formula  space group  theory  electronic band gap at the r2SCAN+SOC level [eV]
Bi₃InTe₆  R3m  r2SCAN+SOC  0.00